Calculated properties

We ran DFT-r2SCAN on CoTi2NbS6 [R-3] and found that its bulk modulus K is 68 GPa.
When Mg4PdPtAg2 [P4/mmm] (spin-orbit: if heavy) is calculated with Ziman's formula (on r2SCAN's electron-phonon coupling, with PBEsol's spin-orbit correction), the d ln ρe-ph/dT at T = 300 K (r2SCAN, SOC-corrected where applicable) is 0.352 % per K.
We ran DFT-r2SCAN on Fe5Co2Ni [I4/mmm] and found that its bulk modulus K is 189 GPa.
When CaTaNbO4 [Pma2] is calculated with DFT-r2SCAN, the density is 7.16 g/cm^3, the ΔE vs. competing phases is 21 meV atom⁻¹ and the cohesion energy is 6.89 eV per atom.
We ran a learned potential, on a structure that the potential relaxed and DFT didn't on VCoSn2 [Pnma] and found that its equilibrium volume V0 from ML force field relaxation only (no DFT relaxation) is 17.46 Å³ per atom, its MLFF formation energy E_form of the MLFF-optimised structure without DFT re-optimisation is 0.169 eV per atom and its MLIP energy above competing phases (MLIP-relaxed structure, no DFT relaxation) is 330 meV atom⁻¹.
We ran DFT-r2SCAN on SrMg2Cd3 [P6/mmm] and found that its spectral bandwidth of optical hyperbolicity is 0.00 eV, its metric chroma (C*) is 3, its lightness L* is 86, its CIE a* is 0.00, its b* value is 3 and its smallest principal plasma frequency ħω_p is 5.56 eV.
We ran DFT-r2SCAN on InAl3Bi3As [R3m] and found that its heat of formation is -0.11 eV per atom.
We ran DFT-r2SCAN on AgIr3O8 (310) [Cmmm] and found that its E_surf is 1.22 J m⁻².